DFT results

* hexagonal Zr₆ZnBi₂ (P6̄2m): r2SCAN net magnetic moment 0.0 μB/atom
* chalcopyrite CuInSe₂: r2SCAN+rVV10 net magnetic moment 0.0 μB/atom
* tetragonal CuCdAsSe₄ (I4̄): an independent-particle absorption spectrum (r2SCAN+rVV10, shifted to HSE06's gap) limiting solar efficiency of a film 100 nm thick 25.7 %, birefringence at 589 nm 0.166, refractive index at 589 nm 3.06, theoretical height of the onset of absorption above the band gap 0.03 eV
* tetragonal Li₃Sr₃H₇I₂ (P4mm): PBEsol strongest infrared line 775 cm⁻¹, strength of the strongest infrared line 4551 km/mol per formula unit, strength per volume of all the infrared lines 70.36 km/mol per Å³, share of the strongest infrared line in the strength of all 24 %, highest vibration at Γ, without the longitudinal shift 1120 cm⁻¹